DFT results

We ran RPBE//rev-vdW-DF2 on SiH₂I₂(ads) → SiHI₂(ads) + H(ads) on CoSi₂(111) (Si termination, Co precoverage 5.4 nm⁻²) (A = 1.12 nm²) (remark: no saddle was found on the path; it binds differently on the clean surface; the clean surface's value is doubtful; the top lies below the separated reactants or products) and found that its adsorbate-induced change in the proposed pathway's maximum energy with respect to the clean surface (gas reference) is -2.15 eV.

When the reaction Al(C2H5)3* → Al(C2H5)2* + C2H5* on Al-terminated θ-CuAl2(001) precovered with 1.1 iPr-amd per nm² (1.83 nm² cell, iPr-amd: N,N'-diisopropylacetamidinate) is calculated with r2SCAN+rVV10//rev-vdW-DF2 (remark: the same calculation in rev-vdW-DF2 missed its lab check on clean surfaces' barriers; no saddle was found on the path; the clean surface's cell may differ in width), the adsorbate-induced change in the proposed pathway's maximum energy with respect to the clean surface (gas reference) is 0.21 eV.

We ran RPBE//rev-vdW-DF2 on the reaction Ni(CH₂CHCH₂)₂* → Ni(CH₂CHCH₂)* + CH₂CHCH₂* on Ni/Si-terminated NiSi(111) precovered with 2.6 N(CH₃)₂ per nm² (A = 1.16 nm²) (remark: the layer rearranges into a higher form than its reference, and a lower one may exist; no saddle was found on the path; it binds differently on the clean surface) and found that its adsorbate-induced change in the proposed pathway's maximum energy with respect to the clean surface (gas reference) is 2.12 eV.

When the reaction Mo((CH3)3CN)2Cl2* → Mo((CH3)3CN)2Cl* + Cl* on Mo(110) precovered with 24.0 B per nm² (1.75 nm² cell) is calculated with r2SCAN+rVV10//rev-vdW-DF2 (remark: the same calculation in rev-vdW-DF2 missed its lab check on clean surfaces' barriers; the barrier may be far too high, as the path may not begin at the reactant's lowest pose; the search may have missed a lower arrangement of the layer; no saddle was found on the path; the clean surface's value is doubtful), the adsorbate-induced change in the proposed pathway's maximum energy with respect to the clean surface (gas reference) is 3.55 eV.